Benchmark for ferroelectric KH2AsO4

### Polarization
| source | value | notes |
|---|---|---|
| experiment | 5 μC/cm² | spontaneous polarisation, below Curie temperature |
| r2SCAN+rVV10, at 0 K, by one route | 6.9 μC/cm² | calculated |